Calculated properties

Task: estimate the HSE06 result for HfZn [P4/nmm, #129].
Answer: calculated E_gap 0.00 eV

Q: What does PBEsol give for ordered In0.25Al0.75As0.5Sb0.25P0.25 [Pm, #6]?
A: The calculated E_gap is 0.51 eV.

Q: What does HISS give for Mo6CoCu [Pm-3, #200]?
A: The calculated E_gap is 0.00 eV.

Q: What does LDA give for ordered Hg0.8Zn0.2S0.6Se0.4 [R3m, #160] (constrained to the Cd4ZnS3Se2 lattice)?
A: The calculated E_gap is 0.00 eV.

Q: What does HSE06 give for Ti2NbNi [Cmmm, #65]?
A: The calculated E_gap is 0.00 eV.

Q: What does TASK give for HfZrAu2 [P4mm]?
A: The calculated E_gap is 0.00 eV.

Q: What does r2SCAN give for Mg2NiAg [P4/mmm, #123]?
A: The calculated E_gap is 0.00 eV.

Q: What does r²SCAN+D4 give for Li4CuNBrCl [Imm2, #44] (ε_biax = +0.5% in the (010) plane)?
A: The calculated E_gap is 1.44 eV.

Task: estimate the MN12-SX result for cadmium cyanamide [R-3m, #166] (ε_biax = +0.5% in the (0001) plane).
Answer: calculated E_gap 3.25 eV

Task: estimate the rev-vdW-DF2 result for ordered Mg0.25Cd0.5Hg0.25S [I-42m, #121] (+1% biaxial strain in (001), no Poisson relaxation).
Answer: calculated E_gap 1.01 eV

Q: What does HSE06 give for Sr2Ag2AsPO8 [Amm2] (+2% uniaxial strain along [010], other dimensions held)?
A: The calculated E_gap is 3.36 eV.

Q: What does mBJ give for CdPbF6 [R-3, #148] (constrained to the ZnPbF6 lattice)?
A: The calculated E_gap is 4.78 eV.

Task: estimate the HSE06 result for AgZn2 [P-3m1, #164].
Answer: calculated E_gap 0.00 eV

Q: What does HSE06 give for KAlSbH [R3m, #160] (ε_biax = +1% in the (0001) plane)?
A: The calculated E_gap is 2.42 eV.

Task: estimate the r²SCAN+rVV10 result for ordered AgIn0.5Ga0.5SeTe [C2, #5] (ε_biax = +1% in the (001) plane).
Answer: calculated E_gap 0.62 eV

Task: estimate the rVV10 result for vanadium pentafluoride [Cc, #9] (at 2 GPa).
Answer: calculated E_gap 3.20 eV